tetragonal ordered GaAs0.8Sb0.2 in #82, (100) face, 13.6 Å thick | DFT (r2SCAN) | mean NN distance 2.485 Å | slab thickness between the outermost nuclei 12.74 Å | shortest interatomic distance 2.418 Å
Na2Nb2Se3S in P3m1, (11-20) surface, 5.2 Å film | DFT (r2SCAN) | mean NN distance 2.579 Å | slab thickness between the outermost nuclei 4.174 Å | shortest interatomic distance 2.370 Å
hexagonal C2 Ge1 V4 Zn1 in #187, (11-20) face, 7.3 Å thick | DFT (r2SCAN) | mean NN distance 2.107 Å | slab thickness between the outermost nuclei 6.469 Å | shortest interatomic distance 1.909 Å
Ta5Ru in C2/m, (100) surface, 9.7 Å film | DFT (r2SCAN) | mean NN distance 2.705 Å | slab thickness between the outermost nuclei 7.832 Å | shortest interatomic distance 2.624 Å
orthorhombic Co3 Ga2 Mn1 in #65, (010) face, 17.8 Å thick | DFT (PBEsol) | mean NN distance 2.411 Å | slab thickness between the outermost nuclei 15.96 Å | shortest interatomic distance 2.352 Å
orthorhombic YFO in #62, (001) face, 5.1 Å thick | DFT (PBEsol) | mean NN distance 1.933 Å | slab thickness between the outermost nuclei 4.284 Å | shortest interatomic distance 1.806 Å
BiSb3Se4Te2 in Cm, sheet, 3 layers | HSE06+D3 | mean NN distance 2.796 Å
orthorhombic Ag1 S1 Sb1 in #62, (100) face, 18.5 Å thick | hybrid DFT (HSE06) | mean NN distance 2.456 Å | slab thickness between the outermost nuclei 16.79 Å | shortest interatomic distance 2.407 Å
tetragonal Ag1 Cu1 In2 Te4 in #121, (100) face, 9.5 Å thick | hybrid DFT (HSE06) | mean NN distance 2.651 Å | slab thickness between the outermost nuclei 10.11 Å | shortest interatomic distance 2.567 Å
Pd3ZnIn2 in P4/mmm, (101) surface, 12.0 Å film | DFT (r2SCAN) | mean NN distance 2.657 Å | slab thickness between the outermost nuclei 11.19 Å | shortest interatomic distance 2.515 Å
tetragonal Mo2 Ta1 Ti1 in #99, (110) face, 8.9 Å thick | DFT (r2SCAN) | mean NN distance 2.639 Å | slab thickness between the outermost nuclei 6.541 Å | shortest interatomic distance 2.583 Å
orthorhombic Al1 Co3 Mn2 in #65, (010) face, 5.9 Å thick | DFT (PBEsol) | mean NN distance 2.405 Å | slab thickness between the outermost nuclei 3.906 Å | shortest interatomic distance 2.395 Å
tetragonal In1 Pt8 in #139, (100) face, 16.8 Å thick | DFT (r2SCAN) | mean NN distance 2.742 Å | slab thickness between the outermost nuclei 15.27 Å | shortest interatomic distance 2.699 Å
tetragonal Cu1 Ti3 Zn2 in #123, (110) face, 5.9 Å thick | DFT (r2SCAN) | mean NN distance 2.644 Å | slab thickness between the outermost nuclei 3.893 Å | shortest interatomic distance 2.557 Å
Mo2 Ti2 V1, film, in (0001) orientation,, thickness t ≈ 14 Å (ordered-cell indices), Sc substitution at the outermost Ti sites | DFT (PBEsol) | mean NN distance 2.603 Å | thickness d from the bottommost to the topmost atom 12.78 Å | nearest-neighbour separation between a substitutional atom and the host film 2.782 Å
tetragonal Ag1 Ba1 Na1 Se4 Sn1 in #82, (100) face, 14.8 Å thick | hybrid DFT (HSE06) | mean NN distance 2.682 Å | slab thickness between the outermost nuclei 14.36 Å | shortest interatomic distance 2.489 Å